Computed values

We ran PBEsol on r2SCAN+rVV10 geometries on a free-standing (-111) slab of monoclinic (P21/c) ZrO₂ with 6 cation layers (adsorbate 2 H₂O on each face, 2 La on Zr site(s) and 1 O vacancy per 44 Å² surface cell, dopants in the second cation layer from a face) (remark: the same calculation in r2SCAN+rVV10 missed its lab check) and found that its seg. energy w.r.t. mid-film (negative means favorable) is -0.237 eV per La.